Calculated properties

At the r²SCAN+D3(BJ) level, tetragonal ZrTe (P4/nmm, No. 129) (+1.2% equibiaxial strain in (001)) shows a strain normal to the (001) plane of -1.039 %.
At the PET-OMat-S (machine-learned potential) level, orthorhombic MnPt2 (Immm, No. 71) (keeping the VPt2 lattice) shows a lowest optical phonon at the zone centre (negative if imaginary) of 93.53 cm⁻¹.
According to DFT-PBEsol, cubic Sr3AsCl3 (Pm-3m, No. 221) (remark: doubtful: two programs disagree under PBEsol) has a mean lattice thermal conductivity at 300 K of 3.082 W/(m K) and a mean lattice thermal conductivity at 300 K with a single isotope of each element of 3.095 W/(m K).
According to DFT-r2SCAN, cubic Ni3Sb (Pm-3m, No. 221) has a density of states within about 0.2 eV of the Fermi level of 0.864 states/eV per atom, a mean Fermi velocity of 2.832 10⁵ m/s, a Drude plasma energy (mean over directions) of 4.218 eV and a resistivity times mean free path, ρλ (mean over directions) of 8.444 10⁻¹⁶ Ω m².
According to DFT (LDA), V4C (I41/amd) (remark: doubtful: it includes the strain energy of another functional's geometry) has an energy of formation of -0.21 eV per atom.
At the r²SCAN+rVV10 level, trigonal Zr3SeTe5 (P3m1, No. 156) (+0.8% equibiaxial strain in (0001)) shows a computed band gap of 0.00 eV.
According to DFT-PBEsol, NiSi2 (Fm-3m) (+2.25% biaxial strain in the (110) plane) (remark: without LO-TO splitting) has a top optical phonon of 334 cm⁻¹.
At the DFT (LDA) level, scrutinyite (PbO2) (uniaxial [100] strain of -1%) shows a computed band gap of 0.00 eV. In the lab, unstrained PbO2 (β, P42/mnm) shows an optical gap of 1.7 eV.
At the BEEF-vdW level, monoclinic Sr2Li2HfSe5 (C2/m, No. 12) (-1.5% equibiaxial strain in (001)) shows an energy relative to the unstrained cell of 3.282 meV/atom and a mean in-plane stress, positive in tension of -1.395 GPa.
At the DFT-r2SCAN level, rhombohedral ordered Mg0.2Cd0.2Zn0.6Se (R3m, No. 160) shows a mean electron mass of 0.14 electron masses.
At the DFT-PBEsol level, hexagonal Ti6BSb2 (P-62m, No. 189) (remark: without LO-TO splitting) shows a top optical phonon of 573 cm⁻¹.
According to PET-OMAD-S (machine-learned potential), In2BiAs (I-42d) has an elastic constant C44 of 25.06 GPa, a Poisson's ratio (Hill average) of 0.311, a longitudinal speed of sound in a polycrystal of 3.169 km/s, a transverse speed of sound in a polycrystal of 1.660 km/s and an elastic Debye temperature of 172.9 K.